formula; symmetry; experiment; theory; result
CsMgInS3; Cmcm, no. 63; -; vdW-DF3-opt2; density 3.78 g/cm³
BeAl4S7; Cc, no. 9; -; r²SCAN; "density 2.31 g/cm³; energy above competing phases 3 meV/atom; cohesive energy 4.48 eV/atom"
SrSiO3; Pm-3m; SrSiO3 (monoclinic, C2/c): density 3.65 g/cm³; r2SCAN+rVV10; "density 5.59 g/cm³; energy above competing phases 232 meV/atom; cohesive energy 6.12 eV/atom"
Rb2K4O; P21/m, no. 11; -; r²SCAN; "density 1.32 g/cm³; energy above competing phases 9 meV/atom; cohesive energy 1.60 eV/atom; states at Fermi level 0.52 per eV per atom"
InSbTeSe2; R3m, no. 160; -; r²SCAN; "density 5.98 g/cm³; energy above competing phases 14 meV/atom; cohesive energy 2.88 eV/atom"
Sr3AuSi5; P-62m; -; r²SCAN; "density 4.78 g/cm³; energy above competing phases 25 meV/atom; cohesive energy 4.15 eV/atom; states at Fermi level 0.30 per eV per atom"
Ba3WO6; I41/a, no. 88; -; r2SCAN+U; "density 7.06 g/cm³; energy above competing phases -28 meV/atom"
Nb6PbTe; P4/nmm; -; r2SCAN+rVV10; "density 8.85 g/cm³; energy above competing phases 34 meV/atom; cohesive energy 5.85 eV/atom; states at Fermi level 0.94 per eV per atom"